formula  case  method  remark  step dipole moment per repeat unit (positive when it reduces the work function) [D]
NiSi2  open step along [11-2] on the (111) surface, fluorite structure, unreconstructed, terrace ending in a whole Si-Ni-Si layer, one layer high, from the vicinal (375) surface with terraces 9.5 Å wide, lowest-energy edge termination in PBEsol at midway chemical potentials, whose least coordinated atom is Si with 5 neighbours, with 1 more Si atom per period than the crystal and its terraces would have  LDA on rescaled PBEsol geometries  such dipoles came out smaller than the few measured ones  -0.288